Q: What does r2SCAN give for a neutral O vacancy (site 5 of 6) in triclinic LiZnBO$_{3}$ (P-1, #2) (48-atom cell, from the pure elements)?
A: The energy of formation is 5.62 eV.

Task: estimate the PBEsol result for a Sb atom occupying a Ge lattice site in tetragonal Hf$_{2}$Ge (I4/mcm, #140) (1 in 8).
Answer: energy of substitution 0.86 eV

Task: estimate the PBEsol+SOC result for Nb substituting for W in D019 WCo3 (P63/mmc) (1 in 6).
Answer: N(E) within ~0.4 eV of E$_{F}$ 0.884 states/eV per atom, total spin moment m$_{s}$ of the cell 5.147 μB, maximum site-projected spin moment 0.363 μB and highest atom-resolved orbital moment m$_{L}$ in absolute value 0.014 μB

Task: estimate the PET-OMat-S (machine-learned potential) result for CdZn3S2Se2 (Cm).
Answer: mean atomic volume 23.3 Å^3/atom

Task: estimate the BEEF-vdW result for tetragonal YHfPt$_{6}$ (P4/mmm, #123).
Answer: N(E) within ~0.4 eV of E$_{F}$ 0.516 states/eV per atom

Task: estimate the r2SCAN result for V substituting for Mn in Cu2Sb-type MnAlGe (P4/nmm) (1 in 8).
Answer: lattice parameter a 3.878 Å, unit cell dimension c 5.991 Å, avg. dopant–NN distance (12 neighbors) 2.665 Å and relative change in volume per atom 1.217 %

Task: estimate the r2SCAN result for the (010) surface of orthorhombic Pb$_{2}$CdSe$_{2}$Te (Immm, #71) (9.1 Å film).
Answer: VBM depth below vacuum 4.50 eV

Q: What does LDA give for a neutral O interstitial in tetragonal Ta$_{3}$Si$_{2}$ (P4/mbm, #127) (30-atom cell, Si-rich) (remark: doubtful: it includes the strain energy of another functional's geometry)?
A: The energy of formation is -2.60 eV.

Task: estimate the r2SCAN result for the (11-20) surface of hexagonal Mo$_{2}$GaB (P6$_{3}$/mmc, #194) (6.2 Å film).
Answer: work function Φ 4.07 eV

Task: estimate the SevenNet-0 (machine-learned potential) result for a neutral F vacancy in a sheet of CuF$_{3}$ (32-atom cell, F-rich).
Answer: energy of formation 0.77 eV

Task: estimate the HSE12+SOC result for the (100) surface of YCu2Zn (Pnma) (10.2 Å film).
Answer: N(E) within ~0.2 eV of E$_{F}$ 0.285 states/eV per atom

Q: What does PBEsol give for a neutral Ni vacancy in Hf3Fe2Ni (P4/mmm) (24-atom cell, from the pure elements)?
A: The energy of formation is 1.46 eV.

Q: What does PBEsol give for Al substituting for Ge in BaAu3Ge (C2/m) (1 in 6)?
A: The lattice parameter a is 9.182 Å, the lattice constant b is 9.114 Å, the unit cell dimension c is 5.430 Å, the avg. dopant–NN distance (5 neighbors) is 2.547 Å and the relative change in volume per atom is 0.212 %.

Q: What does LDA give for rhombohedral SnHgSe$_{2}$ (R3m, #160)?
A: The electron effective mass m* is 0.38 m0.

Q: What does HSE06+D3(BJ) give for a neutral La interstitial in La2H2Cl3I (P3m1) (32-atom cell) (remark: doubtful: the cells may differ in a second way, such as a distortion that only some of them made, so their differences needn't come from the stated change)?
A: The computed largest E$_{g}$ near the Fermi energy is 3.483 eV.

Q: What does r2SCAN give for the (11-20) surface of InSnBr3 (R3c) (15.9 Å film) (remark: doubtful: it includes the strain energy of another functional's geometry)?
A: The surface energy per unit area is 0.08 J m⁻².

Q: What does r2SCAN give for trigonal KRhSe$_{2}$ (P-3m1, #164)?
A: The electron effective mass m* is 0.37 m0.

Task: estimate the PET-OMat-S (machine-learned potential) result for a neutral In vacancy in Ta3In2Se6 (C2) (33-atom cell, from the pure elements).
Answer: energy of formation -0.26 eV

Task: estimate the PET-MAD-S 1.6 (machine-learned potential) result for rhombohedral Ta$_{2}$VN$_{3}$ (R32, #155).
Answer: Hill shear modulus 215.7 GPa, Young's modulus (Voigt–Reuss–Hill average) 533.8 GPa, largest normal-mode wavenumber at the simulation cell's Brillouin-zone center 618.4 cm-1, formation energy referenced to the P-6m2 phases of TaN and VN -9.452 meV atom⁻¹, VRH Poisson's ratio 0.237 and isotropic aggregate V$_{P}$ 7.110 km s⁻¹

Q: What does PET-MAD-S 1.6 (machine-learned potential) give for a neutral Pd vacancy (site 3 of 3) in tetragonal Y$_{2}$Pd$_{4}$GaSn$_{3}$ (P-4m2, #115) (30-atom cell, from the pure elements)?
A: The energy of formation is 0.92 eV.

Task: estimate the PBEsol result for tetragonal RuRhAl$_{2}$ (P4/mmm, #123) (remark: doubtful: it relaxed to a cell whose proportions differ from the given one's by over 8%).
Answer: mean atomic volume 13.1 Å^3/atom

Task: estimate the r²SCAN+D3(BJ) result for a Sc atom occupying a Hf lattice site in trigonal Cu$_{2}$HfP$_{2}$ (P-3m1, #164) (1 in 6).
Answer: N(E) within ~0.4 eV of E$_{F}$ 0.124 states/eV per atom

Q: What does HSE06 give for hexagonal Zn$_{3}$SeTe$_{2}$ (P6$_{3}$mc, #186)?
A: The computed minimum vertical band gap is 1.554 eV.

Task: estimate the mBEEF result for AlB2-type MoB$_{2}$.
Answer: N(E) within ~0.4 eV of E$_{F}$ 0.475 states/eV per atom

Q: What does HSE06 give for Sr4Ru2CoNiSi4 (I-42m)?
A: The computed bandgap energy is 0.00 eV.

Task: estimate the r2SCAN result for an Ag atom occupying a Pd lattice site in orthorhombic Sc$_{5}$Pd$_{4}$Si$_{6}$ (Immm, #71) (25% Ag).
Answer: lattice parameter a 3.997 Å, lattice constant b 9.555 Å, unit cell dimension c 13.20 Å, avg. dopant–NN distance (11 neighbors) 2.854 Å and relative change in volume per atom 1.234 %

Q: What does PBEsol give for the (110) surface of monoclinic KLiZnTe$_{2}$ (C2/m, #12) (8.3 Å film)?
A: The mean nearest-neighbour distance is 2.729 Å, the slab thickness between the outermost nuclei is 8.310 Å and the minimum nearest-neighbour distance is 2.400 Å.

Q: What does r2SCAN give for the (101) surface of tetragonal HfTaC$_{2}$ (P4/nmm, #129) (9.0 Å film)?
A: The N(E) within ~0.2 eV of E$_{F}$ is 0.201 states/eV per atom.

Q: What does r2SCAN give for a (110) film of RaTe (about 13 Å thick)?
A: The electron affinity (EA) is 2.22 eV.

Task: estimate the r²SCAN+D3(BJ)-ATM result for the (100) surface of tetragonal Cd$_{2}$SnGeAs$_{4}$ (I-42m, #121) (11.8 Å film) (remark: doubtful: it includes the strain energy of another functional's geometry).
Answer: surface energy per unit area 0.77 J m⁻²

Task: estimate the LDA result for the (100) surface of tetragonal Y$_{3}$Fe$_{2}$B$_{2}$N$_{3}$ (I4/mmm, #139) (3.4 Å film) (remark: doubtful: it includes the strain energy of another functional's geometry).
Answer: surface energy per unit area 2.53 J m⁻²

Task: estimate the PBEsol result for the (001) surface of orthorhombic ScTi$_{3}$ (Pmmn, #59) (10.4 Å film).
Answer: work function Φ 3.44 eV